DFT results

Ti3Ir2NiAl3 (P-62m) / DFT (LDA) (remark: doubtful: the average over energy may be far from the value at the Fermi level itself, and can even change the other way) / density of states within about 0.4 eV of the Fermi energy 0.497 states/eV per atom
MgHg2Zn2Se5(100) slab (I-4m2), 6.2 Å film / PBEsol+D3(BJ) / calculated band gap 1.15 eV
ZnTe (P6422), titanium incorporated on the zinc sublattice, 1 in 12 / DD-PBE0 / calculated largest spacing between adjacent energy levels near the Fermi level 0.477 eV / calculated electronic gap between occupied and empty levels 0.477 eV / M_tot per cell 2 Bohr magnetons / highest spin moment of any atom 1.595 Bohr magnetons; vs measured: undoped ZnTe (sphalerite, F-43m): band gap = 2.2 eV
Ti3C2N (Immm) / DFT (LDA) / density of states within about 0.2 eV of the Fermi energy 0.270 states/eV per atom
Ti2GeN (R-3m), (11-20) surface, 6.0 Å film / hybrid DFT (HSE06) / density of states within about 0.2 eV of the Fermi energy 0.406 states/eV per atom
RbSnCl3(010) slab (Amm2), 7.6 Å film / MS0 (remark: doubtful: the cells may differ in a second way, such as a distortion that only some of them made, so their differences needn't come from the stated change) / ionisation energy 5.78 eV
In4Al4P5Sb3 (Pm), neutral aluminum vacancy (site 1 of 4), 64-atom cell, from the pure elements / PET-OMat-S+D3(BJ) (machine-learned potential) / E_form 2.62 eV
SrCuSF(100) slab (P4/nmm), 17.5 Å film / PET-MAD-S 1.6 (machine-learned potential) / surface energy per unit area 0.71 J m⁻²
Sr2CaPd4Sb3 (P-4m2), neutral palladium vacancy (site 2 of 3), 30-atom cell, from the pure elements / DFT-PBEsol / E_form 1.01 eV
Mg7ZnO8 (Cm), sulfur incorporated on the oxygen sublattice (site 3 of 8), 1 in 32 / DFT (r2SCAN) (remark: doubtful) / substitutional energy 3.08 eV
RuIr2NiAl4 (P4mm) / BLYP / density of states within about 0.2 eV of the Fermi energy 0.213 states/eV per atom
CrRh2Te4(001) slab (C2/m), 17.8 Å film / HISS / WF 5.09 eV
HfTaSSe3 (P3m1), neutral hafnium vacancy, 24-atom cell, from the pure elements / HSE06+D3(BJ) (remark: doubtful: it includes the strain energy of another functional's geometry) / E_form 8.21 eV
Sr2Rh, slab cut parallel to the (111) plane, about 8 Å thick, with La for the outermost Sr / DFT-PBEsol / calculated band gap 0.00 eV
distorted-rutile NbO2 (I41/a), neutral niobium vacancy (site 1 of 2), 48-atom cell, O-rich / MACE-MPA-0 (machine-learned potential) / E_form -5.46 eV
RbKCdO2(110) slab (I4mm), 8.5 Å film / DFT (r2SCAN) / conduction band minimum below the vacuum level 2.02 eV
VW2GeSi5(010) slab (Fmm2), 13.6 Å film / SG4 / WF 4.28 eV
4H-Ge (P63/mmc), Cd substituting for Ge (site 2 of 2), 1 in 72 / DFT (LDA) / calculated electronic gap between occupied and empty levels 0.000 eV
Ir4Sb3AsTe4 (P1) / MACE-MPA-0 (machine-learned potential) / shear modulus (VRH average) 74.03 GPa / Young's modulus E in the Hill approximation 185.7 GPa / ω_max(Γ) of the simulation cell 202.2 cm^-1 / mixing energy relative to IrAsTe and IrSbTe in the Pca21 structure 15.29 meV/atom / Poisson's ratio (Hill) 0.254 / longitudinal acoustic velocity (polycrystalline average) 4.569 km/s
Ba4SiGeO8 (Pm) / DFT (r2SCAN) / average volume per atom 17.7 A^3/atom
SrIn2I4(100) slab (C2/m), 12.2 Å film / r2SCAN+SOC / conduction band minimum below the vacuum level 3.11 eV
Fe3O4 (Amm2) / HSE03 / highest spin moment of any atom 3.967 Bohr magnetons; vs measured: Fe3O4 (Fd-3m): ordered moment = 3.6 μB (single crystal, for Fe, 298 K, B (octahedral) site, possibly 1.2% Ti, room temperature uncertain)
Nb2WMoSi8 (Cmm2), neutral silicon vacancy (next to 4 Nb, 5 Si and 1 W), 36-atom cell / hybrid DFT (HSE06) / density of states within about 0.4 eV of the Fermi energy 0.277 states/eV per atom
MgCu2In (P63/mmc), Ni substituting for Cu, 1 in 12 / hybrid DFT (HSE06) / substitutional energy -0.13 eV
AgC2S2O6F6 (P-1) / rVV10 / formation energy per atom -1.29 eV atom⁻¹
La4Ni3Sb8 (Fmm2) / DFT (r2SCAN) / lattice parameter a 8.823 angstrom / b lattice parameter 8.823 angstrom / unit-cell parameter c 20.11 angstrom
Rb2KCoH6 (Fm-3m), neutral native hydrogen interstitial, 40-atom cell, from the pure elements / PET-OMat-S (machine-learned potential) / E_form 0.62 eV
Sr2Pd4AuGa3 (P-4m2), neutral strontium vacancy, 30-atom cell / EV93 / density of states within about 0.4 eV of the Fermi energy 0.419 states/eV per atom
Pd5AuInSb (Amm2) / hybrid DFT (HSE06) / average volume per atom 16.5 A^3/atom
NaAu3TiTe4 (P-43m) / PBEsol+U / bulk elastic modulus 41 GPa
Ca2Cu4Si3P (P4mm), selenium incorporated on the phosphorus sublattice, 1 in 4 / AM05 (remark: doubtful: it includes the strain energy of another functional's geometry) / substitutional energy 0.39 eV
Ti3MoCu2(110) slab (P4/mmm), 8.9 Å film / EAM (force field) / surface energy per unit area 1.63 J m⁻²